Calculated properties

[r²SCAN] (20-1)-oriented Cu7HfN16Ta7Tc surface (C2/m): surface energy = 1.11 J/m2
[the study of doping limits (r2SCAN+rVV10, against HSE06's band edges)] SeSn (Cmc21): p-type doping limit above the valence-band top = -0.32 eV, n-type doping limit below the conduction-band bottom = -0.02 eV
[r²SCAN] Mg10Zn5RuF32 (Pmmm): formation energy = -3.28 eV/atom
[r2SCAN+rVV10] Al3As4K6Li3Sb2 (C2/c): volume = 26.2 Å³/atom
[LDA] (012)-oriented B3Co2NiTaW2 surface (P21/c), no spin: surface energy = 3.88 J/m2
[HSE06] Ag3Pr3Sb4 (I-43d) (remark: 4f levels left out): theoretical band gap = 0.75 eV
[r²SCAN] Cs2Si4Zn (Fddd): formation energy = -0.05 eV/atom
[r²SCAN] GaMgO6ScTi (P2/m): formation energy = -3.05 eV/atom
[r²SCAN] KPdSe (P21/c): volume = 27.4 Å³/atom
[r²SCAN] (102)-oriented BaCo2La2O8Th surface (P4/mmm): surface energy = 0.89 J/m2
[r²SCAN] (111)-oriented AlNi10V3 surface (C2/m): surface energy = 2.43 J/m2
[r²SCAN] Cd2SnO4 (Pbca): magnetic moment = 0.00 μB/atom
[r²SCAN] Al2SiO5 (Pnnm): electronic permittivity by r2SCAN = 2.66
[r²SCAN] B8Cr3NiO24Ru4 (R-3) (remark: the magnetic order is undecided): lead of parallel spins over the best other order = -33 meV per magnetic atom
[the study of adsorption in HSE06 (starting from r2SCAN+rVV10's structures)] (101)-oriented Ga2La3Se7 surface (P21), slab: large: adsorption energy of CO by HSE06 = -0.38 eV
[r2SCAN+rVV10] CsIrTe2 (R-3m): density = 7.94 g/cm³, energy above competing phases = 68 meV/atom, cohesive energy = 3.96 eV/atom